First-principles data

| formula | space group | case | method | remark | result | measured |
|---|---|---|---|---|---|---|
| monoclinic AgAuIn₂ | #14 | superlattice with 2/2 periodicity | r²SCAN | - | E_form -0.14 eV atom⁻¹ | - |
| tetragonal CeSeCl | #129 | - | PBEsol | - | E_form -1.97 eV atom⁻¹ | - |
| monoclinic Mg₂SnGeO₆ | #12 | superlattice with 1/1 periodicity | MS0 | - | theoretical band gap 2.99 eV | - |
| trigonal CaMg₂S₃ | #164 | - | PBEsol | - | mean atomic volume 19.0 Å3/atom | - |
| orthorhombic RbKCu₂C₄ | #47 | superlattice with 2/2 periodicity | HSE06 | - | mean atomic volume 24.8 Å3/atom | - |
| hexagonal BaMg₃Ag₂ | #191 | - | r²SCAN | - | DOS near EF (about ±0.4 eV) 0.556 states/eV per atom | - |
| trigonal GeGaBiSe | #156 | - | rev-vdW-DF2 | - | E_form -0.16 eV atom⁻¹ | - |
| ZrRhPdAg | Pmmm | - | LDA | - | DOS near EF (about ±0.4 eV) 0.335 states/eV per atom | - |
| monoclinic VPdIr₄ | #12 | - | LDA | doubtful: it includes the strain energy of another functional's geometry | E_form -0.15 eV atom⁻¹ | - |
| TiNb | Pmmn | - | r2SCAN+SOC | - | theoretical band gap 0.00 eV | - |
| hexagonal UAuSn | #194 | - | PBEsol | - | volumetric mass density 14.65 g/cm3; mean nearest-neighbor separation 2.878 angstrom; lattice parameter a 5.019 angstrom; cell length c 5.755 angstrom; mean Au–neighbor distance (11 nearest neighbors) 3.078 angstrom | a = 4.717, c = 7.208 Å (CaIn2 type) |
| monoclinic Ti₄TeSSe₆ | #6 | - | r2SCAN+D3(BJ) | - | E_form -1.27 eV atom⁻¹ | - |